With transition-state theory on r2SCAN+rVV10, we obtain for the reaction O-H* + Mo(MeCp)(CO)2(NO) → O-Mo(CO)2(NO)* + MeCpH (Mo(MeCp)(CO)2(NO) = dicarbonyl(methylcyclopentadienyl)(nitrosyl)molybdenum) at a full inhibitor layer of bis(dimethylamino)dimethylsilane (bound by SiMe2(NMe2)2 + H* → SiC4H12N* + C2H7N; 2.1 per nm²), less one molecule per cell, on amorphous SiO2 with 4.1 OH per nm² (1.45 nm² cell, gas at 10 Pa) (remark: not checked against measurements; a higher saddle may lie on the way; an unconfirmed saddle; one patch of a glass that a learned potential made; the reference layer relaxed to a lower form; the slab has a lower form; with estimated vibrations) a log10 of the site-normalized net reaction rate in s⁻¹ at 150 °C, with competing channels neglected of -14.2, a log10 of the site-normalized net reaction rate in s⁻¹ at 250 °C, with competing channels neglected of -11.9 and a log10 of the site-normalized net reaction rate in s⁻¹ at 350 °C, with competing channels neglected of -10.3.

Calculations on the reaction [C6H6N]* + Hf(OiPr)4 → OiPr* + [C6H6N]Hf(OiPr)3 (Hf(OiPr)4 = tetraisopropoxohafnium) at a full inhibitor layer of aniline (bound by aniline + OH* → C6H6N* + H2O; 4.2 per nm²), less one molecule per cell, on a-HfO2 (6.7 OH/nm²) (surface cell area 1.19 nm², p = 10 Pa) with transition-state theory on HSE06-D3(BJ)//r2SCAN+rVV10 (remark: not checked against measurements; crowded by its periodic images; from a constrained structure, not a true saddle; in the adsorbed product the ligand only bridges to the surface; one patch of a glass that a learned potential made; the separated products may be too high; with estimated vibrations) yield a log10 of the site-normalized net reaction rate in s⁻¹ at 150 °C, with competing channels neglected of -2.8, a log10 of the site-normalized net reaction rate in s⁻¹ at 250 °C, with competing channels neglected of -3.6 and a log10 of the site-normalized net reaction rate in s⁻¹ at 350 °C, with competing channels neglected of -4.1.

Calculations on the reaction O-H* + RuCp2 → O-Ru(C5H5)* + CpH (RuCp2 = bis(cyclopentadienyl)ruthenium) on amorphous MoO3 with an OH density of 4.1 nm⁻², as a model of native Mo oxide (surface cell area 1.46 nm², p = 10 Pa) with transition-state theory on r2SCAN+rVV10 (remark: this method missed its lab check on sticking probabilities; a structure isn't fully relaxed; an electron probably moves on adsorption; an upper limit; from a constrained structure, not a true saddle; its electronic state is in doubt; one patch of a glass that a learned potential made; the adsorbed molecule is an ion; with estimated vibrations) yield a log10 of the site-normalized net reaction rate in s⁻¹ at 150 °C, with competing channels neglected of -14.5, a log10 of the site-normalized net reaction rate in s⁻¹ at 250 °C, with competing channels neglected of -11.5, a log10 of the site-normalized net reaction rate in s⁻¹ at 350 °C, with competing channels neglected of -9.7 and a log10 of the site-normalized net reaction rate in s⁻¹ at 450 °C, with competing channels neglected of -8.3.

With transition-state theory on r2SCAN+rVV10, we obtain for the reaction Ru(EtCp)2 → C14H17Ru* + H* (by C-H scission; Ru(EtCp)2 = bis(ethylcyclopentadienyl)ruthenium) at a full inhibitor layer of phenylphosphonic acid (bound by PhPO3H2 → PC6H6O3* + ½ H2; 1.9 per nm²) on bare Ru(0001) (1.57 nm² cell, gas at 10 Pa) (remark: not checked against measurements; assumes that the H is carried off; with estimated vibrations) a log10 of the site-normalized net reaction rate in s⁻¹ at 150 °C, with competing channels neglected of -9.1, a log10 of the site-normalized net reaction rate in s⁻¹ at 250 °C, with competing channels neglected of -7.6 and a log10 of the site-normalized net reaction rate in s⁻¹ at 350 °C, with competing channels neglected of -6.6.

With transition-state theory on optB88-vdW//r2SCAN+rVV10, we obtain for the reaction C6H9* + H2 → BuCCH + H* at a full inhibitor layer of 1-hexyne (bound by BuCCH → C6H9* + ½ H2; 5.6 per nm²) on bare TiN(100) (1.78 nm² cell, gas at 10 Pa) (remark: r2SCAN+rVV10 missed its lab check on layers' densities and losses; may be too slow, as its settled product isn't used) a log10 of the site-normalized net reaction rate in s⁻¹ at 150 °C, with competing channels neglected of -13.2, a log10 of the site-normalized net reaction rate in s⁻¹ at 250 °C, with competing channels neglected of -9.1, a log10 of the site-normalized net reaction rate in s⁻¹ at 350 °C, with competing channels neglected of -6.3 and a log10 of the site-normalized net reaction rate in s⁻¹ at 450 °C, with competing channels neglected of -4.4.

Calculations on the reaction O-[C3H9Si]* + MoCl5 → O-MoCl4* + [C3H9Si]Cl at a full inhibitor layer of (dimethylamino)trimethylsilane (bound by SiMe3(NMe2) + H* → SiC3H9* + C2H7N; 2.8 per nm²) on hydroxylated w-ZnO(0001) with 5.6 bridging OH nm⁻² (surface cell area 1.44 nm², p = 10 Pa) with transition-state theory on optB88-vdW//r2SCAN+rVV10 (remark: not checked against measurements; a surface atom is drawn up, over an unknown barrier; from a constrained structure, not a true saddle; may be too low, as electrons probably enter the slab's coarsely sampled conduction band; other bonds change too; the polar slab has an unscreened field; the top may be a constrained point on the way into the layer; with estimated vibrations) yield a log10 of the site-normalized net reaction rate in s⁻¹ at 250 °C, with competing channels neglected of -12.0, a log10 of the site-normalized net reaction rate in s⁻¹ at 400 °C, with competing channels neglected of -9.6 and a log10 of the site-normalized net reaction rate in s⁻¹ at 550 °C, with competing channels neglected of -8.1.

Calculations on the reaction SiH3(NSi2H6) → SiH2(NSi2H6)* + H* at a full inhibitor layer of aniline (bound by aniline → C6H6N* + ½ H2; 2.7 per nm²), less one molecule per cell, on clean W(110) (surface cell area 1.48 nm², p = 10 Pa) with transition-state theory on rev-vdW-DF2//r2SCAN+rVV10 (remark: not checked against measurements; from a constrained structure, not a true saddle; with estimated vibrations) yield a log10 of the site-normalized net reaction rate in s⁻¹ at 150 °C, with competing channels neglected of 4.4, a log10 of the site-normalized net reaction rate in s⁻¹ at 250 °C, with competing channels neglected of 4.3 and a log10 of the site-normalized net reaction rate in s⁻¹ at 350 °C, with competing channels neglected of 4.3.

Calculations on the reaction O-H* + HfCl4 → O-HfCl3* + HCl at a full inhibitor layer of 3-hexyne (bound by hexyne + H* → C6H11*; 2.8 per nm²), less one molecule per cell, on wurtzite CoO(0001) with 5.7 bridging OH per nm² (a model of cobalt's native oxide) (1.40 nm² cell, gas at 10 Pa) with transition-state theory on HSE06-D3(BJ)//r2SCAN+rVV10 (remark: not checked against measurements; from a constrained structure, not a true saddle; the products lie above the transition state; with estimated vibrations) yield a log10 of the site-normalized net reaction rate in s⁻¹ at 150 °C, with competing channels neglected of -0.6, a log10 of the site-normalized net reaction rate in s⁻¹ at 250 °C, with competing channels neglected of 2.0 and a log10 of the site-normalized net reaction rate in s⁻¹ at 350 °C, with competing channels neglected of 3.6.

Calculations on the reaction Ta(NtBu)(NMe2)3 → C10H26N4Ta* + H* (by C-H scission; Ta(NtBu)(NMe2)3 = (tert-butylimido)tris(dimethylamido)tantalum) at a full inhibitor layer of butanethiol (bound by BuSH → C4H9S* + ½ H2; 5.9 per nm²) on clean Mo(110) (surface cell area 1.54 nm², p = 10 Pa) with transition-state theory on rev-vdW-DF2//r2SCAN+rVV10 (remark: not checked against measurements; from a constrained structure, not a true saddle; the final products' energy is unknown; the inhibitors move aside, over an unknown barrier; with estimated vibrations) yield a log10 of the site-normalized net reaction rate in s⁻¹ at 150 °C, with competing channels neglected of -79.4, a log10 of the site-normalized net reaction rate in s⁻¹ at 250 °C, with competing channels neglected of -65.4 and a log10 of the site-normalized net reaction rate in s⁻¹ at 350 °C, with competing channels neglected of -55.9.

With transition-state theory on rev-vdW-DF2//r2SCAN+rVV10, we obtain for the reaction O-H* + Ru(cymene)(chd) → O-Ru(chd)(cymene·H)* (Ru(cymene)(chd) = (1,3-cyclohexadiene)(p-cymene)ruthenium) on hydroxylated m-ZrO2(-111) surface (4.5 bridging OH/nm²) (surface cell area 1.33 nm², p = 10 Pa) (remark: this method missed its lab check on sticking probabilities; a lower path may exist; the product can fall back, so it assumes a further step that takes 1 s; with estimated vibrations) a log10 of the site-normalized net reaction rate in s⁻¹ at 150 °C, with competing channels neglected of -20.6, a log10 of the site-normalized net reaction rate in s⁻¹ at 250 °C, with competing channels neglected of -19.6, a log10 of the site-normalized net reaction rate in s⁻¹ at 350 °C, with competing channels neglected of -18.9 and a log10 of the site-normalized net reaction rate in s⁻¹ at 450 °C, with competing channels neglected of -18.4.

With transition-state theory on rev-vdW-DF2//r2SCAN+rVV10, we obtain for the reaction SiMe2Cl2 → SiC2H6Cl* + Cl* (SiMe2Cl2 = dichlorodimethylsilane) on clean Cu(111) (surface cell area 0.88 nm², p = 10 Pa) (remark: this method missed its lab check on sticking probabilities; the product can fall back, so it assumes a further step that takes 1 s) a log10 of the site-normalized net reaction rate in s⁻¹ at 150 °C, with competing channels neglected of -6.3, a log10 of the site-normalized net reaction rate in s⁻¹ at 250 °C, with competing channels neglected of -5.9, a log10 of the site-normalized net reaction rate in s⁻¹ at 350 °C, with competing channels neglected of -6.8 and a log10 of the site-normalized net reaction rate in s⁻¹ at 450 °C, with competing channels neglected of -7.5.

With transition-state theory on ωB97M-V//r2SCAN+rVV10, we obtain for the reaction Ru(C6H6)(chd·H)* + H2 → RuH(C6H6)* + chd·H2 on Si(100)-(2×1), with one H on each dimer atom, carrying the product of Si-H* + Ru(C6H6)(chd) → Si-Ru(C6H6)(chd·H)* (surface cell area 1.18 nm², p = 10 Pa) (remark: not checked against measurements; a higher saddle may lie on the way; a lower path may exist; the saddle covers only part of the step) a log10 of the site-normalized net reaction rate in s⁻¹ at 150 °C, with competing channels neglected of -9.8, a log10 of the site-normalized net reaction rate in s⁻¹ at 250 °C, with competing channels neglected of -7.2, a log10 of the site-normalized net reaction rate in s⁻¹ at 350 °C, with competing channels neglected of -5.3 and a log10 of the site-normalized net reaction rate in s⁻¹ at 450 °C, with competing channels neglected of -4.0.

Calculations on the reaction N-H* + Ru(tmm)(CO)3 → N-Ru(CO)3(tmm·H)* (Ru(tmm)(CO)3 = tricarbonyl(trimethylenemethane)ruthenium) at a full inhibitor layer of octylphosphonic acid (bound by OctPO3H2 + NH2* → PC8H18O3* + NH3; 4.3 per nm²), less one molecule per cell, on a-Si3N4 surface bearing 4.3 NH2 groups and 4.3 NH groups per nm² (surface cell area 1.16 nm², p = 10 Pa) with transition-state theory on optB88-vdW//r2SCAN+rVV10 (remark: not checked against measurements; a lower path may exist; energies may be too low, as the slab itself rearranged; from a constrained structure, not a true saddle; its edge-sharing tetrahedra may be unusually reactive; one patch of a glass that a learned potential made; the final products' energy is unknown; the reference layer relaxed to a lower form; the slab has a lower form; with estimated vibrations) yield a log10 of the site-normalized net reaction rate in s⁻¹ at 150 °C, with competing channels neglected of -61.6, a log10 of the site-normalized net reaction rate in s⁻¹ at 250 °C, with competing channels neglected of -49.9 and a log10 of the site-normalized net reaction rate in s⁻¹ at 350 °C, with competing channels neglected of -42.0.

With transition-state theory on r2SCAN+rVV10, we obtain for the reaction HfCl4 → HfCl3* + Cl* at a full inhibitor layer of pyridine (bound by pyridine → pyridine*; 1.9 per nm²) on non-crystalline RuO2 skin on Ru(0001) carrying 3.8 OH groups per nm² (native oxide of ruthenium, modelled) (surface cell area 1.57 nm², p = 10 Pa) (remark: not checked against measurements; an upper limit; one patch of a glass that a learned potential made; the reference layer relaxed to a lower form; with estimated vibrations) a log10 of the site-normalized net reaction rate in s⁻¹ at 150 °C, with competing channels neglected of 4.2, a log10 of the site-normalized net reaction rate in s⁻¹ at 250 °C, with competing channels neglected of 4.1 and a log10 of the site-normalized net reaction rate in s⁻¹ at 350 °C, with competing channels neglected of 4.1.

With transition-state theory on r2SCAN+rVV10, we obtain for the reaction Ru(tmm)(CO)3 → C7H5O3Ru* + H* (by C-H scission; Ru(tmm)(CO)3 = tricarbonyl(trimethylenemethane)ruthenium) at a full inhibitor layer of (dimethylamino)trimethylsilane (bound by SiMe3(NMe2) → SiC5H14N* + ½ H2; 2.0 per nm²) on clean Rh(111) (surface cell area 0.99 nm², p = 10 Pa) (remark: not checked against measurements; assumes that the H is carried off; r2SCAN+rVV10's magnetism here may be an artefact; with estimated vibrations) a log10 of the site-normalized net reaction rate in s⁻¹ at 150 °C, with competing channels neglected of -5.1, a log10 of the site-normalized net reaction rate in s⁻¹ at 250 °C, with competing channels neglected of -4.6 and a log10 of the site-normalized net reaction rate in s⁻¹ at 350 °C, with competing channels neglected of -4.2.

With transition-state theory on r2SCAN+rVV10, we obtain for the reaction [C4H9O3P]H* + Hf(NMe2)4 → [C4H9O3P]Hf(NMe2)3* + HNMe2 (Hf(NMe2)4 = tetrakis(dimethylamido)hafnium) at a full inhibitor layer of butylphosphonic acid (bound by BuPO3H2 → PC4H10O3* + ½ H2; 5.4 per nm²), less one molecule per cell, on bare Co(0001) (1.47 nm² cell, gas at 10 Pa) (remark: not checked against measurements; an unconfirmed saddle; with estimated vibrations) a log10 of the site-normalized net reaction rate in s⁻¹ at 150 °C, with competing channels neglected of -17.2, a log10 of the site-normalized net reaction rate in s⁻¹ at 250 °C, with competing channels neglected of -15.0 and a log10 of the site-normalized net reaction rate in s⁻¹ at 350 °C, with competing channels neglected of -13.4.